First-principles data

formula & space group & system & functional & average DOS within approximately ±0.2 eV of the Fermi level [states/eV per atom] \\
\hline
In2SnPb & I-4m2 & uniaxially strained by -2% along [010] & PBEsol+D3(BJ) & 0.533 \\